crystal, space group, system, method, least direct gap by G0W0 from r2SCAN [eV], excess of the least direct gap over the band gap by G0W0 from r2SCAN [eV]
monoclinic Cs3RbPb2Sn2, #9, start: r²SCAN, G0W0@r2SCAN, 1.73, 0.18